At the GGA-PBEsol level, neutral V_Ga in GaRh6Cr (P4/mmm) (32-atom cell) shows a density of states within about 0.4 eV of the Fermi level of 1.051 states/eV per atom, a spin polarisation near the Fermi level of 9.64 %, a net spin moment of the cell of 2.733 μB and a largest spin moment on one atom of 1.205 μB.
At the r²SCAN level, N_O in a sheet of chromium(III) oxide chloride (12.5% N) (remark: doubtful) shows an electron affinity of 6.30 eV.
According to LDA, Zn3HgCd2Te6 (P31m) has a transverse speed of sound in a polycrystal of 1.623 km/s and an elastic Debye temperature of 173.8 K.
According to GGA-PBEsol, Bi2Ti (Fddd) has a lowest optical phonon at the zone centre (negative if imaginary) of 49.04 cm⁻¹.
According to r²SCAN+SOC, a (001) slab of Ru6TaTi5 (Immm) (6.5 Å film) has a theoretical band gap of 0.00 eV.
According to TM, the (100) surface of Mg2ZnS2Se (Cmc21) (6.0 Å film) has an ionization potential of 5.77 eV.
At the r²SCAN level, a (100) slab of Ca4GeS5 (I4) (4.4 Å film) shows a surface energy of 0.63 J/m2.
At the r²SCAN+SOC level, VZr6Te2 (P-62m) shows a density of states within about 0.4 eV of the Fermi level of 0.830 states/eV per atom.
According to r²SCAN, Ir4SbAs3S4 (R3) has a volume of 17.0 Å³/atom.
According to GGA-PBEsol, Li substituting for Pb in PbTi3O7 (P21/m) (1 in 4) (remark: doubtful) has a theoretical widest gap near the Fermi level of 1.681 eV.
According to GGA-PBEsol, Fe2Nb2O7 (C2/m) has a lowest optical phonon at the zone centre (negative if imaginary) of -113.3 cm⁻¹.
According to r²SCAN, Sn_Fe in FeMgLiO3 (C2) (1 in 8) has a net spin moment of the cell of 4 μB and a largest spin moment on one atom of 4.007 μB.
At the MVS level, a neutral Mg-on-Se antisite (site 2 of 2) in MgMnSe2O8 (I-4m2) (36-atom cell) shows a theoretical widest gap near the Fermi level of 1.016 eV and a theoretical gap between filled and empty levels of 0.259 eV.
According to WC, neutral V_Pt (site 1 of 3) in ZnPt4Ca2Si3 (P-4m2) (40-atom cell) has a density of states within about 0.4 eV of the Fermi level of 0.485 states/eV per atom.
At the r²SCAN+D3(BJ) level, In substituting for Au (site 2 of 5) in Au12Ag3Al (P4/mmm) (1 in 24) (remark: doubtful) shows a substitution energy of 0.13 eV.
According to HSE, a (001) slab of Au4Si (C222_1) (11.7 Å film) has a density of states within about 0.2 eV of the Fermi level of 0.246 states/eV per atom.
According to GGA-PBEsol, Y4CTe2 (C2/m) has a bulk modulus of 70 GPa.
According to PBEsol+DMFT, MnRu2As (Fm-3m) has a largest lasting moment of a d shell in the paramagnet of 3.527 μB and a largest instantaneous moment of a d shell of 3.690 μB.
At the LDA level, a (11-20) film of Hg2Yb (about 10 Å thick, with Au for the outermost Hg) shows a work function of 4.09 eV.
At the HSE level, O_N (site 2 of 2) in In2NP (Pmm2) (1 in 6) shows a theoretical gap between filled and empty levels of 0.000 eV.
According to r²SCAN+D3(BJ), a sheet of aluminium monotelluride (C2/m) (1 layer) has a cleavage energy of 0.22 J/m2.
According to r²SCAN, AgSr2 (C2/m) has a density of states within about 0.2 eV of the Fermi level of 0.751 states/eV per atom.
At the r²SCAN level, a neutral Au-on-Al antisite in ZrNiAuAl (P-6m2) (32-atom cell, from the pure elements) shows a formation energy of 1.16 eV.
According to r²SCAN, the (10-10) surface of Nb3W2Mo4 (P-3m1) (3.9 Å film) (remark: doubtful) has a density of states within about 0.2 eV of the Fermi level of 0.865 states/eV per atom.